According to SevenNet-0 (machine-learned potential), Mn3Co2IrSi6 (C2/m) has an energy of formation of -0.40 eV per atom. At the PET-OMAD-S (machine-learned potential) level, Cd2Zn3S4Te (R3m) shows an energy of formation of -0.61 eV per atom.